According to r2SCAN, PbGaF5 (space group P212121) has a B0 of 45 GPa. At the r2SCAN level, the Ga2MoO6(010) surface (space group Pbcn, no. 60) shows an IE (semilocal DFT) of 6.55 eV and an electron affinity (semilocal DFT) of 4.42 eV. At the r2SCAN level, the (170) surface of Nb2B3 (space group Cmcm) shows a work function of 4.4 eV. According to r2SCAN, the Al3RuO6(10-14) surface (space group R3, no. 146) (remark: may be polar) has a surface energy σ of 1.9 J m-2. At the r2SCAN level, Nd6Y6B5I49 (space group C2, no. 5) (remark: 4f moments left out) shows a total magnetic moment per atom of 0.0 μB/atom. According to r2SCAN, SrCa8N6 (space group C2/m, no. 12) has a mean atomic volume of 18 Å^3/atom. At the r2SCAN level, ordered Ni2Ge0.5Si0.5 (space group Pnma, no. 62) shows a B0 of 183 GPa. At the r2SCAN level, the Ga5Al3GeO14(010) surface (space group Cm, no. 8) shows a surface energy σ of 1.9 J m-2. According to r2SCAN+U, Mg4NiO5 (space group Fdd2, no. 43) has a total magnetic moment per atom of 0.0 μB/atom. At the the study of a defect (r2SCAN+rVV10, against HSE06's band edges) level, the H_i defect in aluminium monoselenide (space group P63/mmc, no. 194) shows a defect formation energy (DFE) with EF at the center of the band gap, under defect-favoring growth conditions of 1.03 eV. At the r2SCAN level, the YRhMoO6(031) surface (space group P21/c, no. 14) shows an adsorption energy E_ads of NH3 on a surface metal or metalloid cation of -2.16 eV. At the r2SCAN+rVV10 level, ZnBe4Se4S (space group P21, no. 4) shows a total magnetic moment per atom of 0.0 μB/atom. At the r2SCAN level, GdBiV5O14(PO4) (space group P1, no. 1) (remark: the magnetic order is undecided) shows a highest magnetic moment on any atom of 6.88 μB, a saturation magnetization of 0.22 T and an energetic preference for ferromagnetism over the lowest-lying alternative ordering of 0.0 meV per magnetic atom. According to r2SCAN, B3C3N2 (space group P-6m2) has a density ρ of 2.05 g/cm3, a signed distance to the hull of all other phases (positive above) of 121 meV/atom and an E_coh of 6.95 eV/atom. At the r2SCAN level, the Föppl-structure dilithium peroxide(20-21) surface shows a surface energy σ of 0.8 J m-2. According to a hydrogen-like model (on r2SCAN's band mass), the F_O defect in ordered SrHf0.5Zr0.5O3 (space group P21/c, no. 14) (remark: a hydrogen-like estimate) has a dopant donor ionisation energy from the conduction-band edge calculated with HSE06 of 0.01 eV and a min(ET − EV, EC − ET) for the deepest defect level in HSE06 of 0.01 eV.